orthorhombic (Pca2_1) Hf<sub>0.5</sub>Zr<sub>0.5</sub>O<sub>2</sub>(001) ferroelectric capacitor with W(110) electrodes at zero bias, N = 8 cation planes, ordered solid solution, bcc W coherently strained to the film, abrupt single-domain slab, P measured from cubic Fm-3m fluorite, one monolayer of Ta in place of the top electrode's first plane, polarized away from the top interface by PBEsol on r2SCAN+rVV10 geometries (remark: not checked against measurements) → change of the top interface's conduction-band barrier relative to the unmodified interface -0.16 eV
orthorhombic (Pca2_1) Hf<sub>0.5</sub>Zr<sub>0.5</sub>O<sub>2</sub>(111) ferroelectric capacitor with Ru(0001) electrodes at zero bias, N = 6 cation planes, ordered solid solution, hcp Ru coherently strained to the film, abrupt single-domain slab, P measured from cubic Fm-3m fluorite, one monolayer of Nb in place of the top electrode's first plane, polarized away from the top interface by r2SCAN+rVV10 (remark: not checked against measurements) → change of the top interface's conduction-band barrier relative to the unmodified interface -0.85 eV
short-circuited Mo(110)/wurtzite Al<sub>0.67</sub>Sc<sub>0.33</sub>N(0001)/Mo(110) capacitor, 8 cation planes thick, ordered alloy with zigzag chains of the rarer cation, bcc Mo strained to fit the film, abrupt single-domain model, with Ta in place of the metal of the electrode's first plane at its top interface, polarized toward the top interface by LDA on r2SCAN+rVV10 geometries (remark: not checked against measurements) → change of the top interface's conduction-band barrier relative to the unmodified interface 0.00 eV
short-circuited Pt(111)/wurtzite Al<sub>0.67</sub>Sc<sub>0.33</sub>N(0001)/Pt(111) capacitor, t = 8 cation planes, chain-ordered alloy with zigzag chains of the less abundant cation, fcc Pt lattice-matched to the film by strain, abrupt single-domain model, 1 ML Ti replacing the outermost electrode plane at the top interface, P away from the top interface by RPBE on r2SCAN+rVV10 geometries (remark: not checked against measurements; an electrode reconstructed) → change of the top interface's conduction-band barrier relative to the unmodified interface -1.17 eV